Task: estimate the DFT (r2SCAN) result for AuGeTe4 (space group #12) ((010) biaxial strain, ε = -1.2%).
Answer: density of states within about 0.2 eV of the Fermi level 0.502 states/eV per atom, energy relative to the unstrained cell 1.745 meV/atom and mean in-plane stress, positive in tension -0.882 GPa

Task: estimate the DFT (LDA) result for GeTa2 (space group #140).
Answer: density of states within about 0.2 eV of the Fermi level 0.584 states/eV per atom

Task: estimate the HISS+SOC result for YTi2Rh3 (space group P4/mmm) (on the lattice of YHf2Rh3) (remark: doubtful).
Answer: density of states within about 0.2 eV of the Fermi level 0.271 states/eV per atom

Q: What does DFT-PBEsol give for Mn2Nb3Pd (space group #123)?
A: The density of states within about 0.2 eV of the Fermi level is 0.574 states/eV per atom, the shear modulus (Hill average) is 80.51 GPa, the Young's modulus (Hill average) is 215.2 GPa, the elastic constant C11 is 386.2 GPa, the elastic constant C12 is 118.8 GPa and the elastic constant C13 is 154.6 GPa.

Q: What does DFT (r2SCAN) give for AgAuTe2 (space group #12)?
A: The density of states within about 0.2 eV of the Fermi level is 0.228 states/eV per atom and the mean Fermi velocity is 5.340 10⁵ m/s.

Task: estimate the SCAN result for In5LuRu (space group #123) (at the lattice parameters of LaRuIn5).
Answer: density of states within about 0.2 eV of the Fermi level 0.400 states/eV per atom

Q: What does DFT (r2SCAN) give for Ge2LaPt2 (space group #139) (at the lattice parameters of LaNi2Ge2)?
A: The density of states within about 0.2 eV of the Fermi level is 0.592 states/eV per atom, the Drude plasma energy (mean over directions) is 5.121 eV, the Drude plasma energy (in the basal plane) is 4.534 eV, the Drude plasma energy (along c) is 6.128 eV, the resistivity times mean free path, ρλ (mean over directions) is 11.15 10⁻¹⁶ Ω m² and the resistivity times mean free path, ρλ (in the basal plane) is 12.71 10⁻¹⁶ Ω m².

Task: estimate the SCAN result for AsCdPd5 (space group #123).
Answer: density of states within about 0.2 eV of the Fermi level 0.328 states/eV per atom

Task: estimate the vdW-DF3-opt2 result for SnV (space group #198).
Answer: density of states within about 0.2 eV of the Fermi level 0.732 states/eV per atom and energy relative to the P6/mmm structure 144.7 meV/atom

Task: estimate the DFT-PBEsol result for eta-Hf3N2 (space group #166).
Answer: density of states within about 0.2 eV of the Fermi level 0.344 states/eV per atom, Drude plasma energy (mean over directions) 3.203 eV, Drude plasma energy (in the basal plane) 2.849 eV, Drude plasma energy (along c) 3.813 eV, resistivity times mean free path, ρλ (mean over directions) 21.51 10⁻¹⁶ Ω m² and resistivity times mean free path, ρλ (in the basal plane) 24.96 10⁻¹⁶ Ω m²

Task: estimate the optB86b-vdW result for CoPt2 (space group Immm).
Answer: density of states within about 0.2 eV of the Fermi level 1.026 states/eV per atom, mean Fermi velocity 3.635 10⁵ m/s, spin polarisation near the Fermi level -38.84 % and largest spin moment on one atom 1.914 μB

Q: What does SG4 give for Mo2Nb3Rh (space group #123)?
A: The density of states within about 0.2 eV of the Fermi level is 0.713 states/eV per atom.

Q: What does DFT (r2SCAN) give for Mg2Pd2Zn (space group #71)?
A: The density of states within about 0.2 eV of the Fermi level is 0.291 states/eV per atom.

Task: estimate the vdW-DF-C09 result for B2 AlY.
Answer: density of states within about 0.2 eV of the Fermi level 0.341 states/eV per atom and mean Fermi velocity 5.487 10⁵ m/s

Q: What does DFT-PBEsol give for PtSi3Ti4 (space group #65) (at the lattice parameters of Ti4Si3Ge)?
A: The density of states within about 0.2 eV of the Fermi level is 0.961 states/eV per atom.

Q: What does rSCAN give for Ti3Sn (space group Pm-3m)?
A: The density of states within about 0.2 eV of the Fermi level is 1.235 states/eV per atom.

Q: What does SCAN+rVV10 give for L12 NbRu3 (space group #221) (ε_[001] = +1%, uniaxial)?
A: The density of states within about 0.2 eV of the Fermi level is 0.999 states/eV per atom, the mean Fermi velocity is 5.207 10⁵ m/s, the energy relative to the unstrained cell is 1.350 meV/atom and the uniaxial stress, positive in tension is 3.042 GPa.

Task: estimate the DFT (LDA) result for B4Nb (space group #71).
Answer: density of states within about 0.2 eV of the Fermi level 0.301 states/eV per atom

Q: What does r2SCAN+rVV10 give for D022 Ni3V (space group #139)?
A: The density of states within about 0.2 eV of the Fermi level is 0.615 states/eV per atom and the mean Fermi velocity is 2.916 10⁵ m/s.

Task: estimate the DFT (r2SCAN) result for Al4NbTi3 (space group #5) (remark: doubtful: the average over energy may be far from the value at the Fermi level itself, and can even change the other way).
Answer: density of states within about 0.2 eV of the Fermi level 0.724 states/eV per atom

Q: What does MS1 give for AlRh5 (space group #123)?
A: The density of states within about 0.2 eV of the Fermi level is 0.968 states/eV per atom.

Task: estimate the hybrid DFT (HSE06) result for Al2CoCu (space group #225) (at the lattice parameters of IrCuAl2).
Answer: density of states within about 0.2 eV of the Fermi level 0.289 states/eV per atom, spin polarisation near the Fermi level -39.95 % and largest spin moment on one atom 1.717 μB

Task: estimate the DFT-PBEsol result for CrB-type ScSi (ε_[010] = -2%, uniaxial).
Answer: density of states within about 0.2 eV of the Fermi level 0.515 states/eV per atom, mean Fermi velocity 4.338 10⁵ m/s, energy relative to the unstrained cell 5.582 meV/atom and uniaxial stress, positive in tension -5.195 GPa

Task: estimate the DFT (r2SCAN) result for AgNi2S4V (space group #111) (ε_[110] = +2.4%, uniaxial).
Answer: density of states within about 0.2 eV of the Fermi level 0.490 states/eV per atom, spin polarisation near the Fermi level -97.13 %, largest spin moment on one atom 0.762 μB, energy relative to the unstrained cell 0.963 meV/atom and uniaxial stress, positive in tension 0.820 GPa